First-principles data

When orthorhombic VMoB2 (Amm2) is calculated with r2SCAN, the nearest neighbours (B–B) is 1.82 Å, the nearest neighbours (V–B) is 2.26 Å and the nearest neighbours (Mo–B) is 2.29 Å.

When orthorhombic VO(OH) (Pnma) is calculated with r²SCAN+U, the nearest neighbours (O–H) is 0.98 Å and the nearest neighbours (V–O) is 1.91 Å.

We ran r2SCAN on tetragonal PdPt3Zn4 (I4/mmm) and found that its nearest neighbours (Pd–Zn) is 2.65 Å and its nearest neighbours (Pt–Zn) is 2.65 Å.

We ran r2SCAN on tetragonal La2Ni3PtAs4 (P-4m2) and found that its nearest neighbours (Ni–As) is 2.40 Å, its nearest neighbours (Pt–As) is 2.52 Å and its nearest neighbours (La–As) is 3.19 Å.